1. ScGe2SbSe2S3 (space group Cm): r2SCAN+rVV10 CBM effective mass 0.38 m0
2. SiO2 (space group P6322, no. 182), +0.8% [0001] uniaxial strain: r²SCAN total energy per atom referenced to zero strain 0.715 meV per atom, uniaxial stress σ (positive in tension) 1.841 GPa